| compound | space group | theory | formation energy [eV/atom] |
|---|---|---|---|
| ReTlLiCl₆ | P-31c, #163 | r²SCAN+rVV10 | -1.26 |
| GaZnCoMn | I-42m, #121 | r2SCAN | -0.12 |